Calculated properties

compound, symmetry, theory, result
calcium titanium fluoride CaTiF5, P21/c, r2SCAN+U, hole mass (along c) 7.0 m_e
Y6GaAl2 intermetallic, Immm, r²SCAN, "electrons per atom (filled shells, Al 3p) 2.5; band centre from the Fermi level (filled shells, Al 3p) -1.60 eV"